r2SCAN+rVV10 gives a gain peak (mostly the symmetric C-H stretch of CH3 bonded to Ga) in the infrared difference spectrum (after less before, reacting groups only, field normal to the surface, 20 cm-1 line width) of the step GaMe3 → GaMe2* + Me* on clean Ru(0001) (1.0 nm² cell) (remark: such values missed their lab check in r2SCAN+rVV10; the product may have lower forms) a harmonic vibrational frequency of 2996 cm-1. r2SCAN+rVV10//rev-vdW-DF2 gives SiH$_2$I$_2$* → SiHI$_2$* + H* over Si-terminated tetragonal WSi$_2$(112) in the presence of 4.8 CH$_3$ per nm² (1.24 nm² cell) (remark: the same calculation in rev-vdW-DF2 missed its lab check on clean surfaces' barriers; the surface itself rearranges; the layer rearranges into a higher form than its reference, and a lower one may exist; it binds differently on the clean surface) a change in transition-state energy from the clean surface, with both energies relative to the gas of 1.28 eV. HSE gives magnesium at the aluminum position adjacent to zinc at the aluminum position in wurtzite aluminium nitride [P6$_3$mc] (charge 0, spin 1, about Cs symmetry, nucleus: Al with 4 N at 1.88 to 1.89 Å, 1.88 Å from the atom with the most spin, mean of 2 alike) (remark: the isotropic part lacks core polarization) an isotropic component of the aluminum-27 hyperfine interaction of -12.6 MHz and a ²⁷Al anisotropic hyperfine constant b (A∥ = a + 2b) of 0.53 MHz. DFT-LDA gives BeO in the flat-layer P6_3/mmc-type hexagonal structure (planarity imposed), 41.7% of cation sites occupied by Zn (stress-free, one quasi-random Be28Zn20O48 cell) (remark: not checked against measurements) an energy relative to the wurtzite phase of 269.2 meV per formula unit.